With r2SCAN, we obtain for Sc4Hf3Zr2C6N2HF in R-3m a formation energy from the elements of -1.44 eV atom⁻¹.
With a fit to the RPA's screening (on r2SCAN's bands), we obtain for (NH₄)₂Cd(NH₃)₂(C₂O₄)Cl₂ in P-1, triclinic a reciprocal screening length of 1.33 Å⁻¹.
With r2SCAN, we obtain for PbTiI₆ in P-31c, trigonal an ε_elec from r2SCAN of 7.37.
Calculations on the neutral v_Ga defect in Li₃Sr₃MgGa₅Al₈N₁₆ in P1, triclinic with r2SCAN yield a vacancy-induced change in total magnetic moment of 1 Bohr magnetons.